Simulation summary

crystal	space group	case	method	remark	theoretical tensile strength, taken at the first true-stress peak [GPa]
hexagonal Zr	No. 194	[2$\bar{1}$$\bar{1}$0] tensile deformation with full transverse and shear relaxation	GGA-PBEsol	the same calculation in r2SCAN missed its lab check	2.62